K$_2$CaCl$_4$ in C2/m, +2% biaxial strain in the (010) plane; EV93; average electronic part of the relative permittivity 2.393; directionally averaged long-wavelength refractive index 1.547
Rb2LaYTe4 in P2/m; r²SCAN+D3(BJ)-ATM; average electronic part of the relative permittivity 5.636; directionally averaged long-wavelength refractive index 2.374
GaScGe2O7 in C2; r²SCAN+D3(BJ); average electronic part of the relative permittivity 3.624; directionally averaged long-wavelength refractive index 1.904
Mg$_2$WO$_5$ in Cmcm; PBEsol; average electronic part of the relative permittivity 4.177; directionally averaged long-wavelength refractive index 2.044